Calculated properties

Q: What does r2SCAN give for Pt2Pd3RuSi3 (Pm) (-1.5% uniaxial strain along [100])?
A: The cell volume per atom is 14.4 A^3/atom.

Q: What does r2SCAN give for WRuN (#129) (ε_[100] = +2.4%, uniaxial) (remark: doubtful)?
A: The strain-induced change in total energy is 9.837 meV atom⁻¹.

Task: estimate the PBEsol result for RuNi3Si8 (#123).
Answer: formation energy -0.46 eV per atom

Task: estimate the Stillinger-Weber (force field) result for Cd2SeTe (P-4m2).
Answer: lowest Γ-point phonon frequency excluding acoustic modes (imaginary reported as negative) 88.54 cm-1

Q: What does SCAN give for AlYSc2O6 (#155)?
A: The calculated lowest direct bandgap is 4.093 eV.

Q: What does HSE06@PBE give for YGe2SbTe5 (#156) (under biaxial strain of -1.5% in the (0001) plane)?
A: The calculated lowest direct bandgap is 0.803 eV.

Task: estimate the PET-OMAD-S+D3(BJ) (machine-learned potential) result for Y8O8STe3 (#123) (pressurized to 2 GPa).
Answer: cell volume per atom 17.0 A^3/atom

Q: What does MACE-MPA-0 (machine-learned potential) give for Ta2VSi6 (C222)?
A: The cell volume per atom is 14.0 A^3/atom.

Task: estimate the PET-OMat-S (machine-learned potential) result for PtNiRuSi6 (#44) (remark: without LO-TO splitting).
Answer: ω_max(Γ) 377 cm-1

Task: estimate the PET-MAD-S 1.6 (machine-learned potential) result for SrLa (#166).
Answer: formation energy 0.13 eV per atom

Task: estimate the PBE result for PbCdSTe (#123).
Answer: unit-cell edge length a 4.417 Å, lattice parameter c 5.873 Å, mass density 6.946 g/cm³, nearest-neighbor distance averaged over all atoms 2.936 Å, shortest Cd–neighbor distance in the first coordination shell 2.936 Å and largest Cd–ligand distance in the first coordination shell 3.123 Å

Q: What does PBEsol give for AlTaO4 (Cmc21) (at 5 GPa)?
A: The unit-cell edge length a is 3.609 Å, the b is 15.85 Å, the lattice parameter c is 4.831 Å, the mass density is 6.539 g/cm³ and the nearest-neighbor distance averaged over all atoms is 1.835 Å.
In experiments on AlTaO4 (alumotantite, Pbcn) at ambient pressure, the density is 7.47 g/cm³.

Q: What does PBEsol give for ordered Sc0.5In0.5N (#6) (+3% strain along the [100] axis, no transverse cell relaxation) (remark: doubtful)?
A: The strain-induced change in total energy is 11.30 meV atom⁻¹.

Q: What does MACE-MPA-0 (machine-learned potential) give for Pb2NbSnO6 (#123) (remark: without LO-TO splitting)?
A: The ω_max(Γ) is 586 cm-1.

Q: What does MACE-MPA-0 (machine-learned potential) give for 14H-SiC (P3m1) (+3% biaxial strain in the (10-10) plane)?
A: The strain-induced change in total energy is 28.90 meV atom⁻¹ and the average of the two in-plane principal stresses (tension taken as positive) is 14.02 GPa.

Q: What does GFN1-xTB (tight binding) give for Mo3ReS8 (#25) (remark: doubtful: it relaxed to a cell whose proportions differ from the given one's by over 8%)?
A: The lowest Γ-point phonon frequency excluding acoustic modes (imaginary reported as negative) is 18.29 cm-1.